First-principles data

Within r²SCAN+rVV10, ZrO2:Y (Pca2₁, 6.25% cation-site substitution, 1.56% of O sites vacant for charge balance) ((001) film, biaxial strain ε = +1%, one quasi-random cation arrangement in a Zr30Y2O63 cell) is found to have a volume per cation site of 34.73 Å³, a mean polar displacement of the anions from their fluorite sites of 0.260 Å and a mean in-plane stress (positive if tensile) of 4.1 GPa.
Within r²SCAN+rVV10, Hf0.5Zr0.5O2:Sc (Pca2₁, 6.25% cation-site substitution, 1.56% of O sites vacant for charge balance) ((111) film, biaxial strain ε = -1%, one quasi-random cation arrangement in a Hf15Zr15Sc2O63 cell) is found to have a volume per cation site of 33.13 Å³, a mean polar displacement of the anions from their fluorite sites of 0.278 Å and a mean in-plane stress (positive if tensile) of -3.9 GPa.